{"formula": "trigonal InNPSb", "sg": "P3m1", "xc": "PET-OMAD-S+D3(BJ) (machine-learned potential)", "atomic volume [A^3/atom]": 20.4}
{"formula": "hexagonal AlC₂Ta", "sg": "P6₃mc", "xc": "DFT-PBEsol", "wavenumber of the lowest-lying optical phonon at the Brillouin zone centre (negative if imaginary) [cm-1]": 77.53}